When V_N⁰ (next to 3 Cu) in Ga₂CuSiN₄ in P6̄m2, hexagonal (32-atom cell) is calculated with PBE (remark: doubtful: the cell isn't fully relaxed), the mean density of states in a window of roughly ±0.4 eV centred on E_F is 0.297 states/eV per atom. We ran PBEsol on Oᵢ⁰ in CuO in P4₂/mmc, tetragonal (32-atom cell, Cu-rich) and found that its energy of formation is 2.89 eV.